Computed values

formula  space group  functional  result
MgBePb2As4  I-4  BEEF-vdW  lowest zone-centre optic mode frequency (negative when imaginary) 48.85 1/cm
tetragonal Ga2MoWO8F2  P-4m2  DFT-PBEsol  electron band mass 1.41 mₑ